First-principles data

With r²SCAN+rVV10, we obtain for an unsupported 8-cation-layer (011) slab cleaved from ferroelectric o-ZrO2 (Pca21) (polar axis along c, 2 O per surface replaced by 2 F each, per 38 Å² cell) (remark: not checked against measurements; it may have no barrier to the lower form; only metastable) an interlayer relaxation between cation layers 7 and 8 relative to the bulk (numbered from the positive polar surface) of -1.3 %.
Calculations on an unsupported 12-cation-layer (101) slab cleaved from ferroelectric o-Hf0.5Zr0.5O2 (Pca21) (polarization along c, alternating Hf and Zr planes, 1×2 supercell, 1 O²⁻ moved from the negative to the positive surface per 74 Å² cell) with r²SCAN+rVV10 (remark: not checked against measurements) yield an interlayer relaxation between cation layers 7 and 8 relative to the bulk (numbered from the positive polar surface) of -0.4 %, an interlayer relaxation between cation layers 8 and 9 relative to the bulk (numbered from the positive polar surface) of 0.3 %, an interlayer relaxation between cation layers 9 and 10 relative to the bulk (numbered from the positive polar surface) of -0.5 %, an interlayer relaxation between cation layers 10 and 11 relative to the bulk (numbered from the positive polar surface) of 3.5 % and an interlayer relaxation between cation layers 11 and 12 relative to the bulk (numbered from the positive polar surface) of -8.2 %.
With r²SCAN+rVV10, we obtain for a free-standing (101) film of 8 cation layers cut from polar orthorhombic (Pca21) HfO2 (polar axis c, at +3% biaxial strain, with 1 × (OH⁻ added on the positive face and H⁺ added on the negative face) per 39 Å² cell) (remark: not checked against measurements) an interlayer relaxation between cation layers 7 and 8 relative to the bulk (numbered from the positive polar surface) of -13.1 %.